Calculated properties

With DFT-r2SCAN, we obtain for ordered SnS0.2Se0.8(100) (space group I4/mmm, No. 139) (8.4 Å thick layer) an ionization potential of 4.8 eV.

With DFT-r2SCAN, we obtain for InBiTe(010) (space group Pnma, No. 62) (6.7 Å thick layer) an ionization potential of 4.5 eV.

Calculations on the (010) surface of AgInTe2 (space group Pna21) (9.1 Å film) with DFT-r2SCAN yield an ionization potential of 5.5 eV.

With DFT-PBEsol, we obtain for Pb2SnS3(010) (space group Imm2, No. 44) (8.8 Å thick layer) an ionization potential of 3.7 eV.

With r2SCAN+rVV10, we obtain for the (010) surface of BaO6Br2 (space group C2/c) (8.1 Å film) an ionization potential of 7.7 eV.

Calculations on a (100)-oriented film of CaAl2Se4 (slab thickness of about 7 Å, indexed in the ordered cell, Se atoms nearest the surface replaced with S) with DFT-r2SCAN yield an ionization potential of 6.6 eV.

With r2SCAN+rVV10, we obtain for Br replacing I in a sheet of CaI2 (substituted fraction x = 1/24) an ionization potential of 7.1 eV.

With DFT-HSE06, we obtain for the (100) surface of BeZn2SSe2 (space group Imm2) (3.8 Å film) an ionization potential of 6.5 eV.

With DFT-r2SCAN, we obtain for ordered Sn0.25Ge0.75(11-20) (space group R3m, No. 160) (4.2-Å-thick slab passivated with hydrogen) an ionization potential of 5.0 eV.

Calculations on a sheet of ScSb3Se4Te2 (space group Pm) (2 layers) with MVS (remark: doubtful) yield an ionization potential of 3.9 eV.

Calculations on InBiSe2(11-20) (space group R3m, No. 160) (8.4 Å thick layer) with HLE17 yield an ionization potential of 5.7 eV.

Calculations on a (10-10)-oriented film of CaAuSb (≈8-Å-thick layer) with DFT-r2SCAN yield an ionization potential of 4.4 eV.

Calculations on a neutral S vacancy (site 2 of 9) in a sheet of HfSn4S9Se (30 atoms per supercell) with DFT-HSE06 yield an ionization potential of 5.9 eV.

Calculations on orthorhombic AgInS2(100) (14.0 Å thick layer) with WC yield an ionization potential of 5.7 eV.

With DFT-HSE06, we obtain for the (001) surface of Sr3SiO (space group Pnma) (14.1 Å film) an ionization potential of 1.9 eV.

Calculations on ordered Si1.5Ge0.5C(100) (space group Pmn21, No. 31) (9.3 Å thick layer) with DFT-HSE06 (remark: doubtful: this k-mesh is coarse for a metal) yield an ionization potential of 5.3 eV.